Calculated properties

germanium vacancy (V_Ge) near the interface of SiO2 with (001)-oriented Si0.75Ge0.25 biaxially strained to match silicon, distance into Si0.75Ge0.25 from interface 1: 2.1 Å, first coordination shell of 1 Ge and 3 Si
functional: hybrid DFT (HSE06)
remark: one site in one model; a metastable level; the defect moves or rebonds away from this site; includes a wider rearrangement of the stack; a lower state of another sort isn't counted; this method missed its lab check; includes rebonding
optical (vertical) defect level for charge -1 → 0, referenced to the valence band edge of Si0.75Ge0.25: -0.02 eV
relaxation energy after the vertical transition from charge -1 to 0: 0.83 eV
ΔQ (0/-1): 11.8 amu^½ Å

interstitial H near the interface of Si0.75Ge0.25 on Si(001) with the Si0.75Ge0.25 coherently strained, 1.3 Å into the Si0.75Ge0.25 from interface 1, 2 Si neighbours at charge +1, 1 Si at charge -1
functional: hybrid DFT (HSE06)
remark: one site in one model; a metastable level; its depth differs with its charge; this method missed its lab check; includes rebonding
optical (vertical) defect level for charge +1 → 0, referenced to the valence band edge of Si0.75Ge0.25: 0.75 eV
relaxation energy after the vertical transition from charge +1 to 0: 0.06 eV
optical (vertical) defect level for charge 0 → +1, referenced to the valence band edge of Si0.75Ge0.25: 0.65 eV
relaxation energy after the vertical transition from charge 0 to +1: 0.04 eV
ΔQ (+1/0): 7.5 amu^½ Å